Relaxed structures from a DFT study of cleavage through a sheet of P on N sites in the (10-10) plane of GaN (P63mc); wurtzite structure, 1.51 P per nm² or 1 per 4 primitive cells of the plane, neutral cell, cut between atomic planes 1.84 Å apart, with Ga and N outermost on both sides

They can include metastable forms, forms that only their symmetry keeps from distorting, and reference structures, such as a clean host or a free molecule. Many lattices were held, and may come from another functional. Learned potentials proposed many of the starting structures, and made any amorphous part.

A slab (32 Ga, 31 N and 1 P atoms), relaxed in r2SCAN with the first 16 atoms held:
64
Lattice="6.3748 -5.1918 0 6.3748 5.1918 0 0 0 21.7" pbc="T T F"
N 6.375 -4.552 9.93
Ga 3.187 -2.597 9.93
Ga 6.375 -2.597 9.93
N 3.187 0.64 9.93
N 6.375 0.64 9.93
N 9.562 0.64 9.93
Ga 3.187 2.595 9.93
Ga 6.375 2.595 9.93
N 3.187 -1.956 11.771
N 6.375 -1.956 11.771
N 9.562 -1.956 11.771
Ga 0 -0.001 11.771
Ga 3.187 -0.001 11.771
Ga 6.375 -0.001 11.771
Ga 9.562 -0.001 11.771
N 6.375 3.235 11.771
N 3.187 -1.971 6.282
N 6.375 -1.97 6.282
N 9.562 -1.971 6.282
N 6.375 3.22 6.283
Ga 3.188 -0.176 6.525
Ga 6.375 -0.175 6.526
Ga 9.562 -0.176 6.525
Ga 6.375 5.015 6.523
Ga 4.781 -2.591 7.078
Ga 7.968 -2.591 7.078
Ga 4.781 2.6 7.079
Ga 7.969 2.6 7.079
N 1.593 0.649 7.153
N 4.78 0.649 7.155
N 7.969 0.649 7.155
N 11.156 0.649 7.153
N 4.781 -1.974 9.021
N 7.968 -1.974 9.021
N 4.781 3.219 9.021
N 7.969 3.219 9.021
Ga 1.594 -0.029 9.055
Ga 4.783 -0.029 9.058
Ga 7.967 -0.029 9.058
Ga 11.155 -0.029 9.055
Ga 4.78 2.573 12.639
Ga 7.969 2.573 12.639
Ga 4.789 -2.613 12.657
Ga 7.961 -2.613 12.657
N 1.584 0.628 12.708
N 4.783 0.63 12.659
N 7.966 0.63 12.659
N 11.166 0.628 12.708
N 4.791 -1.928 14.536
N 7.958 -1.928 14.536
N 4.772 3.25 14.524
N 7.977 3.25 14.524
Ga 1.645 0.008 14.642
Ga 4.802 0.028 14.587
Ga 7.947 0.028 14.587
Ga 11.105 0.008 14.642
Ga 3.18 2.44 15.172
Ga 9.569 2.44 15.172
Ga 6.375 2.45 15.18
Ga 6.375 -2.658 15.314
N 3.24 0.648 15.402
N 6.375 0.648 15.405
N 9.509 0.648 15.402
P 6.375 -4.687 16.212

A periodic cell of the crystal with a sheet of the guest (32 Ga, 31 N and 1 P atoms), relaxed in r2SCAN with its height free:
64
Lattice="6.3748 -5.1918 0 6.3748 5.1918 0 0 0 11.1606" pbc="T T T"
N 3.194 -1.969 0.917
N 9.558 -1.969 0.917
Ga 3.182 -0.01 0.928
Ga 9.57 -0.01 0.928
Ga 6.376 0.065 0.948
N 6.376 -1.878 0.959
N 6.376 3.167 0.973
Ga 6.376 5.104 1.162
Ga 4.793 -2.594 1.856
Ga 7.959 -2.594 1.856
N 1.626 0.634 1.934
N 4.764 0.634 1.87
N 7.988 0.634 1.87
N 11.126 0.634 1.934
Ga 4.758 2.575 1.878
Ga 7.995 2.575 1.878
N 4.785 -1.966 3.712
N 7.968 -1.966 3.712
Ga 4.787 -0.009 3.706
Ga 7.965 -0.009 3.706
N 4.778 3.23 3.72
N 7.974 3.23 3.72
Ga 1.613 -0.004 3.761
Ga 11.14 -0.004 3.761
Ga 6.376 -2.605 4.646
N 3.213 0.636 4.646
N 6.376 0.632 4.638
N 9.539 0.636 4.646
Ga 3.185 2.589 4.642
Ga 6.376 2.592 4.642
Ga 9.568 2.589 4.642
N 6.376 -4.563 4.667
N 3.194 -1.963 6.486
N 6.376 -1.972 6.498
N 9.558 -1.963 6.486
Ga 0.001 0 6.519
Ga 3.219 -0.01 6.467
Ga 6.376 -0.01 6.482
Ga 9.534 -0.01 6.467
N 6.376 3.235 6.495
Ga 4.779 -2.595 7.435
Ga 7.974 -2.595 7.435
N 1.641 0.634 7.384
N 4.795 0.638 7.41
N 7.958 0.638 7.41
N 11.112 0.634 7.384
Ga 4.779 2.584 7.405
Ga 7.974 2.584 7.405
Ga 1.785 -0.088 9.183
Ga 10.968 -0.088 9.183
N 4.754 -1.879 9.259
N 7.999 -1.879 9.259
Ga 4.802 0.065 9.271
Ga 7.95 0.065 9.271
N 4.745 3.171 9.261
N 8.007 3.171 9.261
P 6.376 -4.541 10.243
Ga 3.217 -2.608 10.225
Ga 9.535 -2.608 10.225
Ga 6.376 -2.329 10.223
N 3.24 0.638 10.239
N 9.513 0.638 10.239
N 6.376 0.669 10.237
Ga 6.376 2.643 10.227
